Simulation summary

formula  space group  case  theory  remark  result
vanadium mononitride (VN)  P-6m2  Nb dopant on a vanadium site (Nb_V)  r2SCAN  not checked against measurements  solution energy (against bulk Nb and bulk V) 0.67 eV
wurtzite GaN with Mg on 8.33% of the cation sites and Si on 8.33% of the cation sites  -  (0001) film at +2% biaxial strain, one quasi-random Ga40Mg4Si4N48 cell, lowest unconstrained path found for polarization reversal in 48 formula units  PBEsol  not checked against measurements  switching barrier 91.7 meV per formula unit
HZO (HfZrO4)  Pc  Mn dopant on a Hf site (MnHf), polar orthorhombic phase, Hf and Zr in alternate (001) planes, charge -1, spin 2, about C1 symmetry, nucleus: Zr with 7 O at 2.04 to 2.25 Å, 3.37 Å from the atom with the most spin  PBEsol on HSE06 geometries  -  net spin on the atom (in its Voronoi cell) 0.004 electrons
Al3Hf  I4/mmm  substrate-free layer, 1.88 nm thick, parallel to the (112) plane, D022 structure, 8 atomic planes, 300 K, transport direction [11-1]  PBEsol on rescaled r2SCAN geometries  not checked against measurements  ballistic conductance per width (Fermi level shifted by -0.2 eV) 8.96 G₀/nm; ballistic conductance per width (Fermi level shifted by -0.1 eV) 8.31 G₀/nm; ballistic conductance per width (Fermi level shifted by +0.1 eV) 8.66 G₀/nm; ballistic conductance per width (Fermi level shifted by +0.2 eV) 8.15 G₀/nm
otherwise bare Si(001)-(2×1)  -  reaction Ge2H5* → GeH2* + GeH3* (decomposition of an adsorbed fragment; the group's GeH3 moves to a surface Si atom that is bonded to its site, and its Ge atom bonds to a surface Si atom that is bonded to its site) at neighbouring atoms of two dimers in one row (Si-Ge2H5 and Si-H), slab model with a 2.36 nm² lateral cell  rev-vdW-DF2//r2SCAN+rVV10  not checked against measurements; the reference surface relaxed to a lower form  reaction energy (to the product, at the best site found) -0.76 eV
bare diamond(100), with symmetric dimers (2×1)  -  N atom (in C8H23HfN4; bonded to 2 C and Hf; N-C 1.45 Å, N-Hf 2.03 Å) of reacted Hf(NMe2)4 (split into C8H23HfN4 (on C) and H (on C)), surface concentration Γ = 0.99 nm⁻²  PBEsol ΔSCF on r2SCAN+rVV10 geometries  its lab check passed, but had no case like this; other products may be lower  core-level N 1s binding energy (from the vacuum level of the adsorbate-free surface, calibrated to one measured line) 403.52 eV
aqueous ligand substitution [Hf(OH)4(H2O)2] + C4H7NO4 → [Hf(C4H6NO4)(OH)3(H2O)2] + H2O  -  ligand, in any protonation state: L-aspartate  PBE0-D3(BJ)/SMD//B3LYP-D4 with 12 explicit outer waters  not checked against measurements, and ωB97M-V/SMD's mean absolute error on binding constants is 2.5 log units  log10 of the equilibrium constant at 25 °C 8.7
Mn-substituted GaN (P63mc, Ga-site dopant fraction 2.78%, dopant concentration 1.2×10²¹ cm⁻³)  -  neutral impurities periodically arranged on sites of 3m symmetry, undoped crystal's r2SCAN cell dimensions, no spin-orbit interaction  HSE06 on r2SCAN geometries  not checked against measurements; one dopant per cell can't show mixed charge states  number of free carriers per dopant in the host's bands 0.00